DFT results

wadsleyite (Mg2SiO4) (Imma, orthorhombic), As replacing Si, 1/4 substitution by sX-LDA → theoretical highest occupied to lowest unoccupied eigenvalue gap 1.745 eV, M_tot per cell 1 Bohr magnetons, maximum spin magnetic moment on a single atom 0.239 Bohr magnetons